Computed values

crystal, space group, system, theory, remark, result
tetragonal YCoAl₅, P4/mmm, "uniaxial ε_[100] = +3%, ε⊥ = 0", OFR2, -, density of states within about 0.2 eV of the Fermi energy 0.280 states/eV per atom; energy difference ΔE with respect to the unstrained lattice 8.823 meV atom⁻¹; uniaxial normal stress (compression negative) 5.884 GPa
cubic TiAl, Fd-3m, -, DFT (r2SCAN), -, density of states within about 0.2 eV of the Fermi energy 0.905 states/eV per atom; Fermi-surface average of vF 3.236 10⁵ m/s; spin polarization around the Fermi energy -24.25 %; direction-averaged ωp 4.351 eV; (ρλ)_avg over directions 9.896 10⁻¹⁶ Ω m²
cubic ordered Sn₀.₈₇₅Si₀.₁₂₅, P-43m, -, DFT (r2SCAN), -, density of states within about 0.2 eV of the Fermi energy 0.036 states/eV per atom
PtCoO₂ delafossite, -, under biaxial strain of +1.5% in the (10-10) plane, hybrid DFT (HSE06), -, density of states within about 0.2 eV of the Fermi energy 0.061 states/eV per atom; energy difference ΔE with respect to the unstrained lattice 8.143 meV atom⁻¹; ⟨σ∥⟩ (tension positive) 8.568 GPa
orthorhombic Si₄CGe₃, Amm2, external pressure of 9 GPa, GFN1-xTB (tight binding), -, density of states within about 0.2 eV of the Fermi energy 0.171 states/eV per atom
monoclinic Ca₄TeSI₂, P2/m, constrained to the Ba₄TeSI₂ lattice, DFT-LDA, -, density of states within about 0.2 eV of the Fermi energy 0.654 states/eV per atom
trigonal VTaNb, P3m1, -, DFT (r2SCAN), -, "density of states within about 0.2 eV of the Fermi energy 1.464 states/eV per atom; Fermi-surface average of vF 3.060 10⁵ m/s; direction-averaged ωp 5.934 eV; ħω_p,ab 5.831 eV; c-axis Drude plasma frequency 6.135 eV; (ρλ)_avg over directions 5.895 10⁻¹⁶ Ω m²"
Sc4As3S, Cmmm, +1% biaxial strain in the (001) plane, DFT (PBEsol), -, density of states within about 0.2 eV of the Fermi energy 0.237 states/eV per atom; energy difference ΔE with respect to the unstrained lattice 2.314 meV atom⁻¹; ⟨σ∥⟩ (tension positive) 1.895 GPa
orthorhombic ZrTa₃Ge₂, Fmm2, -, optB88-vdW, -, density of states within about 0.2 eV of the Fermi energy 0.579 states/eV per atom
trigonal BaLaPd₂P₂, P-3m1, -, DFT-LDA, -, density of states within about 0.2 eV of the Fermi energy 0.262 states/eV per atom
HfTaN, P3m1, -, DFT (PBEsol), -, density of states within about 0.2 eV of the Fermi energy 0.226 states/eV per atom; Fermi-surface average of vF 4.592 10⁵ m/s; G_Hill 130.9 GPa; modulus of elasticity (Hill average) 332.9 GPa; elastic stiffness constant C11 432.6 GPa; elastic stiffness constant C12 152.9 GPa
tetragonal Sc₄PdAg₃, P4/mmm, -, DFT-LDA, -, density of states within about 0.2 eV of the Fermi energy 0.858 states/eV per atom
hexagonal close-packed Ti, -, +3.6% shear deformation between [0001] and [11-20], BEEF-vdW, -, density of states within about 0.2 eV of the Fermi energy 1.181 states/eV per atom; Fermi-surface average of vF 2.569 10⁵ m/s; energy difference ΔE with respect to the unstrained lattice 3.391 meV atom⁻¹; shear stress component 1.616 GPa
HfTiO, P3m1, on the lattice of HfZrO, SCAN+rVV10, -, density of states within about 0.2 eV of the Fermi energy 0.319 states/eV per atom; Fermi-surface average of vF 4.775 10⁵ m/s
tetragonal Mg₂Pd, I4/mcm, -, WC, doubtful, density of states within about 0.2 eV of the Fermi energy 0.261 states/eV per atom
orthorhombic PdNiGeSi, Pmc2₁, -, DFT (r2SCAN), -, density of states within about 0.2 eV of the Fermi energy 0.271 states/eV per atom
tetragonal Hg₂BC₂, I4/mmm, -, HSE12, -, density of states within about 0.2 eV of the Fermi energy 0.151 states/eV per atom; elastic stiffness constant C11 178.1 GPa; elastic stiffness constant C12 112.8 GPa; elastic stiffness constant C13 56.87 GPa; elastic stiffness constant C33 151.7 GPa; elastic stiffness constant C44 31.62 GPa
orthorhombic TiTaPtAl₅, Pmm2, -, AM05, -, density of states within about 0.2 eV of the Fermi energy 0.499 states/eV per atom
orthorhombic LaMn₂SbAs, Cmcm, -, DFT (r2SCAN), -, density of states within about 0.2 eV of the Fermi energy 0.562 states/eV per atom; spin polarization around the Fermi energy -34.04 %; highest spin magnetic moment among all atomic sites 4.109 Bohr magnetons
orthorhombic ordered TaAs₀.₅P₀.₅, Pmc2₁, constrained to the Mo₂AsP lattice, r2SCAN+SOC, -, density of states within about 0.2 eV of the Fermi energy 0.260 states/eV per atom
hexagonal CoCN₂, P6₃/mmc, -, WC, -, density of states within about 0.2 eV of the Fermi energy 0.377 states/eV per atom
orthorhombic NbRuIrCo, Pmmm, external pressure of 3 GPa, optB88-vdW, -, density of states within about 0.2 eV of the Fermi energy 0.878 states/eV per atom; Fermi-surface average of vF 4.075 10⁵ m/s
orthorhombic Hf₃MoN₄, Pmm2, -, OFR2, -, density of states within about 0.2 eV of the Fermi energy 0.384 states/eV per atom
kotulskite (PdTe), P6₃/mmc, -0.75% [0001] uniaxial strain, DFT (r2SCAN), -, density of states within about 0.2 eV of the Fermi energy 0.512 states/eV per atom; energy difference ΔE with respect to the unstrained lattice 0.347 meV atom⁻¹; uniaxial normal stress (compression negative) -0.744 GPa